Simulation summary

vacancy-compensated Ba-doped HfO2 (monoclinic, P21/c) with 3.12% Ba on cation sites and 1.56% vacancies on O sites, clamped to the polar phase's (001) plane at -2% biaxial strain, in its own lowest orientation, one quasi-random Hf31BaO63 cell by r2SCAN+rVV10 -> mean Bader net atomic charge on barium 1.52 e, mean Bader net atomic charge on hafnium 2.71 e, mean Bader net atomic charge on oxygen -1.36 e